Computed values

Task: estimate the r2SCAN result for YAlO3 perovskite.
Answer: density 5.35 g/cm³, energy above competing phases -2 meV/atom and cohesive energy 6.88 eV/atom
In the lab, it shows a density of 5.35 g/cm³ (perovskite, from unit-cell volume).